We ran DFT (PBEsol) on the (010) surface of HfNb4C3NH (space group Cm) and found that its work function Φ is 3.49 eV.
When the (1 0 1) O5 S1 Ti1 surface (space group Pnma, no. 62) is calculated with DFT (r2SCAN), the valence band maximum below the vacuum level is 8.91 eV.
When the (041) surface of IrPt4Cu9Ga2 (space group Cmmm) is calculated with DFT (r2SCAN) (remark: on (041), next to Ir), the DFT-r2SCAN reaction barrier for CH$_4$ dissociation starting from the free molecule and clean surface is 0.27 eV, the CH$_4$ dissociation barrier relative to the adsorbed molecule at the r2SCAN level is 0.35 eV and the transition-state (TS) energy for CH$_4$ splitting at the r2SCAN level is 0.27 eV.
We ran DFT (r2SCAN) on the (001) surface of RhPd2As6 (space group Pbca) (remark: on (001), with the saddle 0.10 eV below the gas) and found that its DFT-r2SCAN reaction barrier for H$_2$S dissociation starting from the free molecule and clean surface is 0.00 eV.
When Ba2 H1 O9 Ti5 (space group P4/mmm, no. 123) is calculated with DFT (r2SCAN), the magnetic moment is 0.00 μ_B/atom.
We ran r2SCAN+rVV10 on Hf1 In2 O3 (space group Pnma, no. 62) and found that its volume per atom is 19.4 Å³/atom.
When Nb2CoAl3 (space group R-3m) is calculated with DFT (r2SCAN), the formation energy per atom is -0.46 eV atom⁻¹.
When As1 Mo1 Ta1 (space group P4/nmm, no. 129) is calculated with r2SCAN+rVV10, the magnetic moment is 0.00 μ_B/atom.
We ran hybrid DFT (HSE06) on Cs2 F9 Mg3 Rb1 (space group R$\bar{3}$m, no. 166) and found that its calculated minimum direct band gap is 9.15 eV.
We ran r2SCAN+rVV10 on rock-salt InN (space group Fm$\bar{3}$m, no. 225) and found that its magnetic moment is 0.00 μ_B/atom.
We ran DFT (r2SCAN) on the (0 2 1) C2 Hf1 N2 Ta1 Zr2 surface (space group Cmmm, no. 65) and found that its E$_{surf}$ is 1.72 J/m².
We ran hybrid DFT (HSE06) on Al1 In1 O3 (space group R$\bar{3}$, no. 148) and found that its volume per atom is 10.4 Å³/atom.
When Sb9Te4 (space group R-3m) is calculated with optB88-vdW, the volume per atom is 32.5 Å³/atom.
We ran DFT (r2SCAN) on As2 Ba1 Co2 O8 (space group R$\bar{3}$, no. 148) and found that its calculated minimum direct band gap is 1.40 eV.
We ran DFT (r2SCAN) on the (201) surface of LiGdSi2N4 (space group Pca21) (remark: may be polar) and found that its E$_{surf}$ is 1.80 J/m².
When the (1 1 0) O32 Pd1 Sn8 Sr15 surface (space group Pm, no. 6) is calculated with DFT (r2SCAN) (remark: may be polar), the E$_{surf}$ is 1.11 J/m².
We ran hybrid DFT (HSE06) on Li3Ga3N4 (space group R3m) and found that its magnetic moment is 0.00 μ_B/atom.
We ran DFT (r2SCAN) on Al4 C9 Ti12 (space group C2/m, no. 12) and found that its formation energy per atom is -0.84 eV atom⁻¹.
When the (1 1 0) Ir1 Y2 surface (space group Fm$\bar{3}$m, no. 225) is calculated with DFT (r2SCAN), the work function Φ is 2.80 eV.
When Ac2 Cs1 Cu1 Se3 Te1 (space group Cmcm, no. 63) is calculated with hybrid DFT (HSE06), the calculated VBM–CBM gap is 2.14 eV.
We ran DFT (r2SCAN) on the (1 1 0) La2 Mo3 O12 surface (space group C2/c, no. 15) and found that its E$_{surf}$ is 0.47 J/m².
We ran r2SCAN+rVV10 on Mg3In2Cl8 (space group P63/mmc) and found that its crystal density is 2.83 g/cc, its energy above the convex hull of competing phases is 45 meV/atom and its atomization energy per atom is 3.44 eV atom⁻¹.
When the (1 1 6) Be1 P2 Sn1 surface (space group I$\bar{4}$2d, no. 122) is calculated with DFT (r2SCAN), the E$_{surf}$ is 1.07 J/m².
We ran DFT (r2SCAN) on Co2 Ge1 Sc1 (space group Fm$\bar{3}$m, no. 225) and found that its maximum atomic magnetic moment μ$_{max}$ is 1.16 μ_B, its net magnetization is 0.00 T, its absolute value of the spin polarization at E$_F$ is 0.00 % and its magnetic energy difference ΔE = E$_{other}$ − E$_{FM}$ (lowest-energy other order) is -33 meV per magnetic atom.